Computed values

r²SCAN gives the neutral Ir vacancy in Ir19Al17Si25 (Cm) (Ir-rich) a defect formation enthalpy ΔHf of 0.52 eV.
r²SCAN+rVV10 gives the neutral S vacancy in BiSbS3 (Pnma) (S-rich) a defect formation enthalpy ΔHf of 1.78 eV.
r²SCAN gives the neutral Bi vacancy in BiOSe (I4/mmm) (Bi-rich) a defect formation enthalpy ΔHf of 2.56 eV.
r²SCAN gives a neutral Ca vacancy in CaPtAs (I41md) (Ca-rich) a defect formation enthalpy ΔHf of 4.08 eV.
r²SCAN gives the neutral O vacancy in AcTiO3 (I4/mcm) (O-rich) a defect formation enthalpy ΔHf of 6.32 eV.
r²SCAN predicts that the neutral Co vacancy in Co3Ni4ZnGa4 (Pmma) (Co-rich) has a defect formation enthalpy ΔHf of 0.30 eV.
r²SCAN predicts that the neutral In vacancy in Ba2AgIn3 (Cm) (In-rich) has a defect formation enthalpy ΔHf of 1.20 eV.
r²SCAN+rVV10 predicts that the neutral Se vacancy in Sr4SnTeSe (I2_12_12_1) (Se-rich) has a defect formation enthalpy ΔHf of 4.88 eV.
r²SCAN gives the neutral N vacancy in Be24C9N4 (I4/m) (N-rich) a defect formation enthalpy ΔHf of 5.68 eV.
r²SCAN gives the neutral Ni vacancy in W2NiPt3 (Pma2) (Ni-rich) a defect formation enthalpy ΔHf of 1.83 eV.
r²SCAN gives the neutral O vacancy in Tl4Ru4O13 (R-3m) (O-rich) a defect formation enthalpy ΔHf of 1.33 eV.
r²SCAN predicts that the neutral O vacancy in SrLa7GaAl7O24 (R3) (O-rich) has a defect formation enthalpy ΔHf of 0.33 eV.
r²SCAN gives the neutral S vacancy in Li4Ca4Si2S5 (R-3m) (S-rich) a defect formation enthalpy ΔHf of 5.12 eV.
r²SCAN gives the neutral N vacancy in Li2ScHfN3 (R3m) (N-rich) a defect formation enthalpy ΔHf of 4.13 eV.
r²SCAN+rVV10 predicts that a neutral Te vacancy in W8Mo5Te26 (Ama2) (Te-rich) has a defect formation enthalpy ΔHf of 2.65 eV.
r²SCAN predicts that the neutral Ru vacancy in Ta3Ru8Sn5 (Cm) (Ru-rich) has a defect formation enthalpy ΔHf of 0.27 eV.
r²SCAN gives the neutral Ir vacancy in Ir19Al16Si26 (I4/mmm) (Ir-rich) a defect formation enthalpy ΔHf of 0.39 eV.
r²SCAN gives the neutral Fe vacancy in FePd3 (I4/mmm) (Fe-rich) a defect formation enthalpy ΔHf of 1.92 eV.
r²SCAN predicts that the neutral Fe vacancy in FePt8 (I4/mmm) (Fe-rich) has a defect formation enthalpy ΔHf of 2.09 eV.
r²SCAN+rVV10 gives the neutral Se vacancy in Mg2Ga2Se5 (P-3m1) (Se-rich) a defect formation enthalpy ΔHf of 1.80 eV.
HSE06 predicts that the neutral Se vacancy in wurtzite-stannite Cu2MgSiSe4 (Se-rich) has a defect formation enthalpy ΔHf of 2.87 eV.
r²SCAN+rVV10 gives a neutral Se vacancy in CsTaMo3Se6S2 (P-6m2) (Se-rich) a defect formation enthalpy ΔHf of 3.04 eV.
r²SCAN+rVV10 predicts that a neutral Te vacancy in Sr3CuAsTe2 (P63/mmc) (Te-rich) has a defect formation enthalpy ΔHf of 4.35 eV.
PBE0 gives the neutral O vacancy in TlNbO4 (P2/c) (O-rich) a defect formation enthalpy ΔHf of 2.13 eV.
r²SCAN predicts that the neutral O vacancy in AgMoO3 (Pm-3m) (O-rich) has a defect formation enthalpy ΔHf of 4.36 eV.
r²SCAN predicts that the neutral Cd vacancy in Ba2CdAs2 (Pnma) (Cd-rich) has a defect formation enthalpy ΔHf of 2.05 eV.
r²SCAN+rVV10 gives the neutral Se vacancy in Sr4LaAsSe4 (I4/mmm) (Se-rich) a defect formation enthalpy ΔHf of 4.73 eV.
r²SCAN gives the neutral O vacancy in CaMg2MoO6 (R3) (O-rich) a defect formation enthalpy ΔHf of 4.68 eV.
r²SCAN gives the neutral N vacancy in TmHfN2 (R-3m) (N-rich) a defect formation enthalpy ΔHf of 4.60 eV.
r²SCAN gives the neutral O vacancy in K2BiPaO6 (Pm-3m) (O-rich) a defect formation enthalpy ΔHf of 0.58 eV.
r²SCAN predicts that the neutral Sc vacancy in La8Sc8SbAsSe20Br2 (P1) (Sc-rich) has a defect formation enthalpy ΔHf of 3.79 eV.
r²SCAN gives the neutral O vacancy in SiAs2O7 (P2_1) (O-rich) a defect formation enthalpy ΔHf of 1.85 eV.